Computed values

| formula | space group | theory | shear modulus [GPa] | Young's modulus [GPa] |
|---|---|---|---|---|
| cobalt thorium telluride CoTh$_{3}$Te$_{2}$ | C2/m | DFT-r2SCAN | 32 | 82 |
| Gd3Y13O24 | P1 | DFT-r2SCAN | 65 | 169 |